With r²SCAN+U, we obtain for TiMnSb2O8 in Cmmm a volume per atom of 11 Å3/atom.